4H-SiC (P63mc), C on Si's site next to Ti on Si's site, 4H polytype, charge -1, spin 1/2, on the quasi-cubic site of Si and the quasi-cubic site of Si, about C1 symmetry, nucleus: C with 3 Si at 1.84 to 1.85 Å and 1 Ti at 2.10 Å, 2.1 Å from the atom with the most spin / HSE06 hybrid DFT / isotropic HFCC for ¹³C -11.1 MHz / ¹³C anisotropic hyperfine parameter b (A∥ = a + 2b) 0.77 MHz / net unpaired spin inside the atomic Voronoi polyhedron 0.005 electrons / site-projected net spin of s character (PAW sphere) -0.002 electrons / N$_{p}$↑ − N$_{p}$↓ in the atom's PAW sphere -0.008 electrons
cubic diamond (carbon), point defect Cd$_\text{C}$, charge 0, spin 1, about C3v symmetry, nucleus: C with 4 C at 1.50 to 1.57 Å, 1.5 Å from the atom with the most spin, mean of 6 alike / PBEsol on HSE06 geometries / isotropic HFCC for ¹³C -4.94 MHz / ¹³C anisotropic hyperfine parameter b (A∥ = a + 2b) 1.01 MHz / net unpaired spin inside the atomic Voronoi polyhedron 0.015 electrons